Formula & Space group & Case & Theory & Remark & Result \\
\hline
monoclinic Au3BiTe4 & C2/m, monoclinic & same cell size and shape as Ag3BiTe4 & HSE06 hybrid DFT & - & density of states within about 0.2 eV of the Fermi level 0.224 states/eV per atom \\
CsCa4P2As & P4/mmm & - & MGGAC & - & hole mass (harmonic mean over directions) 0.668 m_e \\
tetragonal K4H3F & I4/mmm, tetragonal & - & SevenNet-0 (machine-learned potential) & - & formation energy -0.81 eV per atom \\
orthorhombic Ca2Mg2AsSe2Cl & Imm2, orthorhombic & - & HSE06 hybrid DFT & - & computed smallest direct gap 2.531 eV \\
Hf2Se3Te & P3m1 & -1.5% uniaxial strain along [1-100] & rVV10 & - & lowest optical phonon at the zone centre (negative if imaginary) 20.47 cm⁻¹ \\
rhombohedral MgScCu3Ag & R3m, rhombohedral & - & HSE06 hybrid DFT & - & formation energy -0.17 eV per atom \\
monoclinic Cs2SrPb2Se4 & C2/m, monoclinic & - & DFT (PBEsol) & doubtful & static dielectric constant 12.3 \\
orthorhombic Ag2GeS2Te & Cmc21, orthorhombic & - & HSE06 hybrid DFT & - & volume 25.5 Å³ per atom \\